Computed values

With r2SCAN, we obtain for the (110) surface of TbCu4Au (F-43m) (ending in half a plane of Cu over TbCu2Au) an E_surf of 1.65 J m-2.
With r2SCAN, we obtain for a (001)-oriented Y4C7 surface (P21/c, #14) (top layer Y, then 2 C) an E_surf of 1.78 J m-2.
With r2SCAN, we obtain for a (001)-oriented Co2MoB4 surface (Immm, #71) (top layer Co, then B) an E_surf of 2.53 J m-2.
Calculations on the (100) surface of TaCoB2 (Pnma) (ending in Co over Ta) with r2SCAN yield an E_surf of 3.56 J m-2.